Simulation summary

We ran r²SCAN on the vanadium lithium copper carbide V₄LiCuC₂ (space group No. 187) and found that its enthalpy of formation is -0.24 eV/atom.
When Hf₃SSe₅ (space group No. 146) is calculated with r²SCAN+D3(BJ)+SOC (remark: doubtful: it includes the strain energy of another functional's geometry), the enthalpy of formation is -1.61 eV/atom.
When the Ti-Ru-Rh-Sn compound TiRuRhSn (space group No. 216) is calculated with GGA-PBEsol, the enthalpy of formation is -0.59 eV/atom.
We ran DFT-LDA on the potassium magnesium copper selenide KMgCuSe₂ (space group No. 13) and found that its enthalpy of formation is -0.89 eV/atom.
We ran PET-OMat-S (machine-learned potential) on InAl₃BSb₅ (space group No. 160) and found that its enthalpy of formation is 0.10 eV/atom.
When the magnesium beryllium mercury sulfide MgBeHg₂S₄ (space group No. 121) is calculated with DFT-LDA, the enthalpy of formation is -0.77 eV/atom.
When KRbS (space group P63/mmc) is calculated with r²SCAN, the enthalpy of formation is -1.14 eV/atom.
We ran HSE on the lutetium boride Lu₂B (space group No. 225) and found that its enthalpy of formation is -0.06 eV/atom.